DFT-PBEsol predicts that chalcopyrite MgSiP2 (I-42d) (+0.75% shear strain between [100] and [001]) (remark: without LO-TO splitting) has a top optical phonon of 480 cm-1. DFT-PBEsol predicts that In₄GaAs₃Sb₂ (R3m, No. 160) (+1.5% equibiaxial strain in (112̄0), other strain components zero) has an energy relative to the unstrained cell of 4.734 meV/atom and a mean in-plane stress, positive in tension of 1.661 GPa.